First-principles data

Compound; Case; Theory; Remark; Lower limit of log10 of the uptake rate on TiN(100) over that on SiO2 (150 °C); Lower limit of log10 of the uptake rate on TiN(100) over that on SiO2 (250 °C); Lower limit of log10 of the uptake rate on TiN(100) over that on SiO2 (350 °C); Upper limit of log10 of the uptake rate on TiN(100) over that on SiO2 (150 °C); Upper limit of log10 of the uptake rate on TiN(100) over that on SiO2 (250 °C); Upper limit of log10 of the uptake rate on TiN(100) over that on SiO2 (350 °C)
uncovered TiN(100) compared with amorphous SiO2 having an OH density of 4.1 nm⁻²; initial uptake of (1-ethyl-1,4-cyclohexadiene)(ethylbenzene)ruthenium with no inhibitor, partial pressure of the precursor: 10 Pa; transition-state theory on r²SCAN+rVV10 (no better than guessing on published processes); "this method missed its lab check on sticking probabilities; first steps on ideal surfaces, not a film's selectivity; one patch of a glass that a learned potential made; the limits are for a further step that takes 1 s or no time; the reference surface relaxed to a lower form; the slab has a lower form; this approach missed its lab check on selectivity; uptake on SiO2 is rough; uptake on TiN(100) may be too low"; -7.2; -6.6; -5.7; -2.9; 0.6; 1.9